First-principles data

PBE predicts that Cs3BO3 in Cmcm (no spin) has a density of 4.20 g/cm³ and a cohesion energy of 4.37 eV atom⁻¹.